Calculated properties

formula & symmetry & case & method & remark & result \\
\hline
cubic AlCo & Pm-3m, #221 & [111] tensile test at a constant confining pressure of 4 GPa, other stresses relaxed, stress and strain measured from the hydrostatically compressed state & r2SCAN & not checked against measurements; run without spin, though a magnetic state lies lower at the highest stress & theoretical tensile strength, taken at the first true-stress peak 36.3 GPa; critical engineering strain ε$_c$ at peak tensile stress 27.5 % \\
GaAs & F-43m, #216 & ordered Sb-for-As substitution (1 per 8 As sites), neutral Ga$_8$As$_7$Sb supercell, space group F-43m, uniaxial tension along [111], all other stress components relaxed & PBEsol & not checked against measurements; earlier instabilities weren't tested & theoretical tensile strength, taken at the first true-stress peak 11.9 GPa; critical engineering strain ε$_c$ at peak tensile stress 15 %; relative change in theoretical tensile strength σ$_{th}$ vs. the pure host -7.1 % \\